First-principles data

Task: estimate the r²SCAN result for BaNb2F11 in Ibam.
Answer: quadrupole coupling size (Nb) 76.9 MHz and highest NQR line (Nb) 12.0 MHz

Task: estimate the r2SCAN+U result for NaBiMnF6 in P-31c.
Answer: electrons per atom (filled shells, Bi 6s) 1.9, band centre from the valence band top (filled shells, Bi 6s) -8.52 eV, electrons per atom (filled shells, Bi 6p) 0.9, band centre from the valence band top (filled shells, Bi 6p) -5.48 eV, electrons per atom (filled shells, Mn 3d) 5.1 and band centre from the valence band top (filled shells, Mn 3d) -1.72 eV